First-principles data

r²SCAN predicts that orthorhombic VLi₃O₄ in Pnma, No. 62 (+1.5% [001] uniaxial strain) has a unit-cell edge length a of 10.76 Å, a lattice parameter b of 6.282 Å, a cell parameter along the c axis of 5.124 Å, a mass density of 2.604 g/cm3, an average nearest-neighbour interatomic distance of 1.802 Å and a d_min(O–first shell) of 1.712 Å.

LDA predicts that trigonal Cu₃VTi₂ in P3m1, No. 156 (at 4 gigapascals) has a unit-cell edge length a of 2.548 Å, a cell parameter along the c axis of 13.22 Å, a mass density of 7.532 g/cm3, an average nearest-neighbour interatomic distance of 2.531 Å, a d_min(Ti–first shell) of 2.548 Å and a maximum distance from Ti to its first-shell neighbors of 2.802 Å.

PBE predicts that cubic ordered SnSe₀.₇₅S₀.₂₅ in Pm3̄m, No. 221 has a unit-cell edge length a of 6.003 Å, a mass density of 5.711 g/cm3 and an average nearest-neighbour interatomic distance of 3.001 Å.

PBE gives trigonal GaInAsSb in P3m1, No. 156 a unit-cell edge length a of 4.371 Å, a cell parameter along the c axis of 7.264 Å, a mass density of 5.267 g/cm3, an average nearest-neighbour interatomic distance of 2.656 Å, a d_min(Sb–first shell) of 2.699 Å and a maximum distance from Sb to its first-shell neighbors of 2.780 Å.

Measurements on Fe3Sn (DO19, P63/mmc) find a = 5.46, c = 4.36 Å. PBEsol predicts that Fe3Sn in P63/mmc (spins alternating (0001) planes) has a unit-cell edge length a of 5.262 Å, a mass density of 9.063 g/cm3 and an average nearest-neighbour interatomic distance of 2.483 Å.

PBE+U gives KNa3GdPb6 in P63/mmc a unit-cell edge length a of 10.81 Å and a cell parameter along the c axis of 7.174 Å.

PBEsol gives orthorhombic Zr₂ScKO₆ in Pmm2, No. 25 a unit-cell edge length a of 3.581 Å, a lattice parameter b of 7.910 Å, a cell parameter along the c axis of 4.997 Å, a mass density of 4.253 g/cm3, an average nearest-neighbour interatomic distance of 2.072 Å and a d_min(Zr–first shell) of 1.932 Å.

PBEsol gives monoclinic Ge₃Si₂C₃ in Pm, No. 6 a unit-cell edge length a of 4.830 Å, a lattice parameter b of 3.349 Å, a cell parameter along the c axis of 6.792 Å, a mass density of 4.687 g/cm3, an average nearest-neighbour interatomic distance of 1.855 Å and a conventional unit cell angle β of 90.22 °.